DFT results

Crystal	Symmetry	Case	Method	Result
MnZr2Cl6 (manganese zirconium chloride)	P-3m1	-	r2SCAN+U	crystal density 3.44 g/cc
CeLaAsTe	P21/m	-	GGA-PBE	crystal density 6.46 g/cc; energy relative to competing phases -25 meV/atom; atomisation energy per atom 5.03 eV per atom; N(EF) 1.61 per eV per atom
Tl2PbZrSe4	C2/c	-	r²SCAN	crystal density 7.38 g/cc; energy relative to competing phases -9 meV/atom; atomisation energy per atom 3.83 eV per atom
t-Na3SbS4	-	-	GGA-PBE	crystal density 2.75 g/cc; energy relative to competing phases 4 meV/atom; atomisation energy per atom 3.05 eV per atom
U2FeSb4 (uranium iron antimonide)	P-4m2	-	GGA-PBE	crystal density 9.97 g/cc; energy relative to competing phases 1 meV/atom; atomisation energy per atom 4.30 eV per atom; N(EF) 1.35 per eV per atom
Ac-Ag-Hg compound Ac2AgHg	Fm-3m	-	r²SCAN	crystal density 9.93 g/cc; energy relative to competing phases -1 meV/atom; atomisation energy per atom 3.01 eV per atom; N(EF) 0.59 per eV per atom
K2TlVS4 (potassium thallium vanadium sulfide)	I-42m	-	r²SCAN	crystal density 3.47 g/cc; energy relative to competing phases 26 meV/atom; atomisation energy per atom 3.68 eV per atom
VPO4·H2O	C2/c	-	r2SCAN+U+rVV10	crystal density 3.16 g/cc; energy relative to competing phases -19 meV/atom
Be3SeS2	P3m1	-	r²SCAN	crystal density 3.07 g/cc; energy relative to competing phases 17 meV/atom; atomisation energy per atom 4.42 eV per atom
AlZnPSe	Pmn21	-	r²SCAN	crystal density 3.73 g/cc; atomisation energy per atom 3.47 eV per atom
Co3RuP2 (cobalt ruthenium phosphide)	Pmn21	-	r2SCAN+rVV10	crystal density 8.48 g/cc; energy relative to competing phases 21 meV/atom; atomisation energy per atom 5.26 eV per atom; N(EF) 0.33 per eV per atom
LaThVN4 (lanthanum thorium vanadium nitride)	P21	-	r2SCAN+rVV10	crystal density 7.22 g/cc; energy relative to competing phases 49 meV/atom; atomisation energy per atom 6.55 eV per atom
Sr2Ca5N10	C2/m	no spin	r²SCAN	crystal density 3.10 g/cc; atomisation energy per atom 4.32 eV per atom; N(EF) 0.39 per eV per atom
NdNi2Si2 (neodymium nickel silicide)	I4/mmm	-	GGA-PBE	crystal density 6.66 g/cc; N(EF) 0.66 per eV per atom
Cs2KGdCl6 (cesium potassium gadolinium chloride)	P21/c	-	GGA-PBE	crystal density 3.05 g/cc; energy relative to competing phases -10 meV/atom; atomisation energy per atom 3.67 eV per atom
PbBrF	P4/nmm	-	r²SCAN	crystal density 7.52 g/cc; energy relative to competing phases -37 meV/atom; atomisation energy per atom 3.54 eV per atom